DFT results

[PBEsol] W2IrRh(100) slab (I4/mmm, No. 139), 7.7 Å film: specific surface energy = 3.65 J/m²
[LDA] CsRbScAgF6 (R3, No. 146): volume per atom = 16.1 A^3/atom
[PBEsol+D3(BJ)] TeSeF (P-1, No. 2), As(Se), 1 in 12: computed HOMO-LUMO gap = 0.000 eV
[PBEsol] CuInW2O8 (P2, No. 3), neutral W(i), 24-atom cell (remark: doubtful: the moment doesn't fit the electron count, so bands are partly filled on this k-mesh): total spin moment m_s of the cell = 1.332 Bohr magnetons, highest spin moment of any atom = 0.395 Bohr magnetons
[r2SCAN] ordered Sc0.5Al0.5N (Pmm2, No. 25), neutral Vac(Al) (site 1 of 3), 48-atom cell: average nearest-neighbor outward relaxation at the defect site = 0.204 angstrom, largest displacement of a host atom = 0.249 angstrom
[PBEsol] CaPtP (P63/mmc), (11-20) surface, 6.0 Å film: DOS within ~0.2 eV of E_F = 1.037 states/eV per atom
[vdW-DF-C09] diindium selenide (In2Se) (C2/m, No. 12), Cd(In) (next to 4 In and 2 Se), 1 in 16 (remark: doubtful: it includes the strain energy of another functional's geometry): substitution energy E_sub = 0.07 eV
[AM05] VZn8 (I4/mmm, No. 139): DOS within ~0.4 eV of E_F = 0.521 states/eV per atom, spin polarization P close to the Fermi level = 16.00 %, highest spin moment of any atom = 1.028 Bohr magnetons